compound; case; theory; ⟨S²⟩(R = 0.125 Å); ⟨S²⟩(R = 0.15 Å); ⟨S²⟩(R = 0.2 Å); ⟨S²⟩(R = 0.25 Å); ⟨S²⟩(R = 0.3 Å); ⟨S²⟩(R = 0.35 Å)
single gas-phase pair of neutral F and Sc atoms; lowest electronic state found, unrestricted calculation; scalar-relativistic r2SCAN; 0.00; 0.00; 0.00; 0.00; 0.00; 0.00